Ga10Rh3IrBa2 (Cm) by HSE06 hybrid DFT → volume 20 Å³/atom